DFT results

DFT-HSE06 predicts that W on Ga's site with added H near the interface of amorphous SiO2 on β-Ga2O3(-201) (depth 2.6 Å in β-Ga₂O₃ (from interface 1)) (remark: one site in one model; includes a wider rearrangement of the stack; not checked against measurements) has a binding energy (positive if bound) relative to interstitial H 5.2 Å into the β-Ga2O3 (Fermi level at the CBM of β-Ga2O3) of 0.42 eV.